{"formula": "Ta₄SiSe₈", "sg": "F4̄3m, cubic", "xc": "HISS", "average DOS within approximately ±0.4 eV of the Fermi level [states/eV per atom]": 0.496}
{"formula": "NaBeP", "sg": "P4/nmm, tetragonal", "case": "(100) surface plane, thickness t = 11.2 Å", "xc": "HSE06", "E_vac − E_CBM [eV]": 2.03}
{"formula": "RhBi4", "sg": "P4/nbm", "case": "(110) surface, 13.3 Å film", "xc": "LDA", "remark": "doubtful: it includes the strain energy of another functional's geometry", "surface energy per unit area [J m⁻²]": 0.77}
{"formula": "Sr₄AuN₂I", "sg": "R3̄m, rhombohedral", "case": "v_Sr[0] defect (site 2 of 2), supercell size: 32 atoms", "xc": "r2SCAN", "total magnetization of the cell [μ_B]": 2, "maximum local spin moment [μ_B]": 0.629}
{"formula": "SrAl4O7", "sg": "C2/c", "xc": "LDA", "remark": "doubtful: it includes the strain energy of another functional's geometry", "ΔEf [eV per atom]": -3.42}
{"formula": "Mn₂CoGe", "sg": "F4̄3m, cubic", "case": "Mg_Co defect, 1/8 substitution", "xc": "PBEsol", "remark": "doubtful", "ΔE_sub [eV]": 1.70}
{"formula": "ringwoodite (dimagnesium silicate)", "case": "Cd_Mg defect, 1/16 substitution", "xc": "PBEsol", "remark": "doubtful: two programs disagree under PBEsol", "ΔE_sub [eV]": 4.23}
{"formula": "germanium oxide", "sg": "C2/m, monoclinic", "case": "(001) surface plane, thickness t = 19.6 Å", "xc": "SOGGA", "ionisation energy [eV]": 8.15}